Computed values

## SiO2 (amorphous, dried, strained and exposed Si, free OH: 1.4/nm²), surface O atom (bonded to 3 Si; 3.7 Å below the adsorbate-free surface's top heavy atom) beside reacted CO2 (inserted into a surface Si-O bond), surface coverage 0.69 nm⁻²
r2SCAN+rVV10 results
remark: one small patch, and a learned potential made the glass; the surface is metastable, as it has a lower form; other products may be lower
smallest bonded O–Si distance: 1.71 Å
longest O-Si bond distance: 2.01 Å